Simulation summary

crystal, space group, case, method, remark, result, lab value
Cu₄HfIr, F4̄3m, "neutral Hᵢ, 24-site supercell", SG4, -, density of electronic states g(E) within roughly 0.4 eV on either side of the Fermi level 0.551 states/eV per atom, -
Ir₂PdSi₂, C2/m, -, BEEF-vdW, -, density of electronic states g(E) within roughly 0.4 eV on either side of the Fermi level 0.464 states/eV per atom, -
Pt₃Se₁₀Ti₂, C2/m, "atomically thin sheet, 2 monolayers", rVV10, -, E_vac − E_CBM 5.12 eV, -
Ba₂CuN₂, I4/mmm, -, HISS, -, density of electronic states g(E) within roughly 0.4 eV on either side of the Fermi level 0.506 states/eV per atom, -
defect pyrochlore KNbO3, -, "Rb substitutional on K, 1/8 substitution", DFT (PBEsol), -, energy of substitution 0.12 eV, -
Zn2CdInGa2, P4mm, -, DFT (r2SCAN), -, density of electronic states g(E) within roughly 0.4 eV on either side of the Fermi level 0.348 states/eV per atom, -
Ga₂In₂S₃Te, Pm, "Pb_In (6-fold site), on 1 of 8 sublattice sites", DFT (r2SCAN), -, lattice parameter a 4.929 angstrom; lattice parameter b 3.920 angstrom; lattice parameter c 10.53 angstrom; average of the 6 shortest interatomic distances from the doping site 3.080 angstrom; relative variation of the volume per atom 0.991 %, -
Ga₂Pt₉Ta, P4/mmm, "neutral V_Pt (site 1 of 4), 24-atom cell, chemical potentials of the pure elements", hybrid DFT (HSE06), doubtful: it includes the strain energy of another functional's geometry, defect formation energy 2.17 eV, -
Au5Ag4Zn4, P-1, "neutral Au vacancy (next to 8 Au and 4 Zn), 26-atom cell", hybrid DFT (HSE06), -, density of electronic states g(E) within roughly 0.4 eV on either side of the Fermi level 0.271 states/eV per atom, -
tetragonal zirconia, -, -, DFT (r2SCAN), -, D_calc 6.031 g/cm³; avg. distance from Zr to its 4 NNs 2.077 angstrom, "density = 6.1 g/cm³ (tetragonal, theoretical density)"
La2PdSi3, P6/mmm, "Pb substituting for Si, 1 in 12", hybrid DFT (HSE06), -, density of electronic states g(E) within roughly 0.4 eV on either side of the Fermi level 0.350 states/eV per atom, -
HfN₆Ti₅, P4/mmm, "C_N (site 3 of 4), on 1 of 24 sublattice sites", DFT (r2SCAN), -, lattice parameter a 3.041 angstrom; lattice parameter c 12.90 angstrom; average of the 6 shortest interatomic distances from the doping site 2.119 angstrom; relative variation of the volume per atom 0.221 %, -
Br₂CdCl₂Rb₂(001) slab, I4/mmm, 8.4 Å thick film, DFT (LDA), doubtful: it includes the strain energy of another functional's geometry, γ_surf 0.11 J/m², -
Zr4CSb2As, P-3m1, "(11-20) surface, 5.4 Å film", DFT (r2SCAN), -, density of electronic states g(E) within roughly 0.2 eV on either side of the Fermi level 0.417 states/eV per atom, -
AlCr₄Te₈, F4̄3m, -, DFT (r2SCAN), -, average volume per atom 27.9 Å^3/atom, -
Pd₈SbSe₂(100) slab, C2/m, 13.9 Å thick film, r2SCAN+SOC, doubtful: it includes the strain energy of another functional's geometry, γ_surf 0.59 J/m², -
F₈Ni₂SrZn(100) slab, Cmmm, 10.2 Å thick film, r2SCAN+rVV10, -, net magnetic moment μ 0.33 Bohr magnetons per atom, -
Pt₃Zr₅, P6₃/mcm, -, hybrid DFT (HSE06), -, density of electronic states g(E) within roughly 0.4 eV on either side of the Fermi level 0.644 states/eV per atom, -
La₄PoTe₃, Pm3̄m, -, rev-vdW-DF2, -, theoretical electronic band gap 0.00 eV, -
PdRhTi₄(110) slab, P4/mmm, 8.6 Å thick film, hybrid DFT (HSE06), -, WF 4.14 eV, -
In₃MgRh₄, I4/mmm, -, DFT (PBEsol), -, density of electronic states g(E) within roughly 0.4 eV on either side of the Fermi level 0.269 states/eV per atom, -
Al₂As₂InN(010) slab, Cm, 3.7 Å thick film, hybrid DFT (HSE06), -, E_vac − E_CBM 3.60 eV, -
In₃N₈Sc₃Y₂, P4̄m2, "neutral Y_In (site 1 of 3), 32-atom cell, chemical potentials of the pure elements", DFT (PBEsol), -, defect formation energy -4.24 eV, -
C₂Hf₃S₂Ti, P3m1, "B_C (next to 3 Hf and 3 Ti), on 1 of 8 sublattice sites", DFT (r2SCAN), -, lattice parameter a 3.352 angstrom; lattice parameter c 11.84 angstrom; average of the 6 shortest interatomic distances from the doping site 2.278 angstrom; relative variation of the volume per atom 0.660 %, -
Co₄FePt₅(110) slab, Pmmm, 4.3 Å thick film, DFT (PBEsol), -, γ_surf 2.04 J/m², -
Ge₂Mn₂Yb, I4/mmm, -, PBEsol+SOC, 4f moments left out, net magnetic moment μ 0.79 Bohr magnetons per atom, -
Pu2Ni2In, P4/mbm, -, HSEsol, not the ground state, net magnetic moment μ 2.05 Bohr magnetons per atom, -
In₂MnO₆Sn, R3, "neutral Hᵢ, 40-atom cell, chemical potentials of the pure elements", DFT (r2SCAN), -, defect formation energy 1.21 eV, -
I₆KNa₂Y, R3, "neutral V_I (site 1 of 2), 30-site supercell", EV93, -, net spin magnetization integrated over the cell 1.001 μB; highest spin magnetic moment among all atomic sites 0.296 μB, -
MoNbW₄(010) slab, Cmm2, 13.4 Å thick film, DFT (r2SCAN), -, γ_surf 3.24 J/m², -
C₄Cr₆HfN₄Ti, P1̄, -, HSEsol, -, theoretical electronic band gap 0.00 eV, -
Si₄Y₃Zn₂(010) slab, C2/m, 8.1 Å thick film, DFT (r2SCAN), -, WF 4.08 eV, -